First-principles data

gas-phase reaction CH2I2 → CH2I + I; r²SCAN-D4//PBE0-D3(BJ); BDE at 298 K 191.7 kJ/mol
hydrogen impurity at the (10-11)[1-210] symmetric tilt boundary in hexagonal close-packed ruthenium, one solute atom per 0.66 nm²; DFT-PBEsol (remark: only its sign in r2SCAN was checked against measurements); ΔW_sep per solute atom (Rice-Wang), solute at the most stable site of either fracture surface, negative for embrittlement -0.89 eV
Y-substituted Al0.83Sc0.17N in the layered hexagonal phase, kept flat, with Y at 8.33% cation-site occupancy, stress-free, one quasi-random Al36Sc8Y4N48 cell; DFT (LDA) (remark: not checked against measurements); unit-cell parameter a 3.399 Å; lattice constant c 4.263 Å
the gas-phase addition VOCl3 + NH3 → V(NH2)(OH)Cl3; r²SCAN-D4//ωB97X-D3(BJ) (remark: not checked against measurements); enthalpy barrier at 298 K with respect to the free reactants on the singlet potential energy surface 147.5 kJ/mol
F atom loss from gaseous AlF(OH)2 to form Al(OH)2; ωB97M-V//ωB97X-D3(BJ) (remark: not checked against measurements); energy required to break the bond at T = 0 K 6.78 eV
a-InGaZnO (In:Ga:Zn = 1:3:2), Ga atom (bonded to 4 O; 2.86 Å from the defect) at interstitial H (charge -1; as H on metal; nearest metals In at 1.7 Å, Zn at 1.9 Å, Ga at 2.3 Å, Ga at 2.9 Å and In at 3.3 Å); DFT (r2SCAN) (remark: such values missed their lab check; a learned potential made the glass; usually not the lowest form at this charge); gallium-71 quadrupolar coupling C_Q 13.4 MHz; quadrupole asymmetry parameter η 0.73
SiO2 on Si(001) (model 3), Si dangling bond (backed by three Si, a centre of the Pb family) with added Cl near the interface, 0.9 Å into the Si from interface 1; DFT (r2SCAN) (remark: one site in one model; the site was built around H, so may be tight; a lower structure may be missing; not checked against measurements); passivation energy E_pass vs. molecular Cl2 (EF = Ev + Eg/2 of Si, exothermic if negative) -2.67 eV; ΔE_rxn for passivation (HCl in, 1/2 H2 out, EF at Si midgap, neg. = exothermic) -1.70 eV
antiparallel bilayer of PtSe2 on HfS2 midway between AbC AcB and AbC BaC stacking, sites lettered from the bottom, anions in capitals, strained to a common lattice; HSE06-D3(BJ) on r²SCAN+rVV10 geometries (remark: not checked against measurements); potential step ΔV (upper minus lower vacuum) -51.5 mV
bare Cu(111) vs. a-Al2O3 (7.2 OH/nm²), initial uptake of isopropoxodimethylaluminium after the inhibitor (dimethylamino)trimethylsilane (100 Pa; a full layer wherever it stays), precursor at 10 Pa; transition-state theory on optB88-vdW//r²SCAN+rVV10 (no better than guessing on published processes) (remark: r2SCAN+rVV10 missed its lab check on sticking probabilities; first steps on ideal surfaces, not a film's selectivity; one patch of a glass that a learned potential made; the slab has a lower form; this approach missed its lab check on selectivity); log10 of the Cu(111)/Al2O3 uptake rate ratio at 150 °C 5.9
P21/c ZrO2 with 12.5% of the cations replaced by Sn, stress-free, one quasi-random Zr28Sn4O64 cell; DFT (r2SCAN) (remark: not checked against measurements); pseudocubic short-axis length 5.153 Å; second-longest pseudocubic lattice parameter 5.193 Å; longest pseudocubic lattice constant 5.358 Å
amorphous Si3N4 with 4.3 NH2 and 4.3 NH per nm², reaction NH2* + MeSH → SMe* + NH3 (MeSH = methanethiol), 1.16 nm² cell, gas at 10 Pa; transition-state theory on HSE06-D3(BJ)//r²SCAN+rVV10 (remark: r2SCAN+rVV10 missed its lab check on sticking probabilities; its edge-sharing tetrahedra may be unusually reactive; one patch of a glass that a learned potential made; the slab has a lower form); Arrhenius Ea of the reaction from the adsorbed state at 250 °C 1.16 eV; log k (base 10, k in s⁻¹) for the surface reaction from the adsorbed state at 250 °C 0.6; log10 kr (reverse reaction, kr in s⁻¹) at 250 °C 0.1; log10 of the probability of reaction per gas-surface collision at 250 °C -9.6
gas-phase ion-pair dissociation e⁻ + TaF4(NH2) → TaF3(NH2)⁺ + F⁻ + e⁻; B2GP-PLYP-D3(BJ)//ωB97X-D3(BJ) (remark: not checked against measurements); thermochemical threshold Eth(0 K) 9.65 eV